Computed values

Q: What does HSE06 give for the Ti-S pair (TiHf–SO) in monoclinic hafnium(IV) oxide (charge -1, spin 1/2, on the O site with 3 Hf at a mean 2.08 Å, about C1 symmetry, nucleus: O with 3 Hf at 2.04 to 2.12 Å, 2.97 Å from the atom with the most spin)?
A: The principal ¹⁷O hyperfine value (smallest in size) is -4.83 MHz, the principal ¹⁷O hyperfine value (middle in size) is -4.96 MHz, the principal ¹⁷O hyperfine value (largest in size) is -9.38 MHz and the core-polarization part of the isotropic ¹⁷O hyperfine coupling is 0.81 MHz.

Task: estimate the HSE06 result for Rh on the Al site (RhAl) in corundum (aluminum(III) oxide) (charge +2, spin 1, about C1 symmetry, nucleus: O with 3 Al at 1.90 to 2.08 Å and 1 Rh at 1.95 Å, 1.95 Å from the atom with the most spin).
Answer: principal ¹⁷O hyperfine value (smallest in size) 1.48 MHz, principal ¹⁷O hyperfine value (middle in size) 3.09 MHz, principal ¹⁷O hyperfine value (largest in size) -14.8 MHz and core-polarization part of the isotropic ¹⁷O hyperfine coupling 3.31 MHz

Q: What does HSE06 give for C on O's site next to Ge on Zr's site in monoclinic ZrO2 (space group P21/c) (charge +1, spin 1/2, on the O site with 4 Zr at a mean 2.21 Å, about C1 symmetry, nucleus: O with 3 Zr at 2.09 to 2.22 Å, 2.83 Å from the atom with the most spin) (remark: this charge is never the stable one)?
A: The principal ¹⁷O hyperfine value (smallest in size) is -3.81 MHz, the principal ¹⁷O hyperfine value (middle in size) is -3.92 MHz, the principal ¹⁷O hyperfine value (largest in size) is -8.03 MHz and the core-polarization part of the isotropic ¹⁷O hyperfine coupling is 0.78 MHz.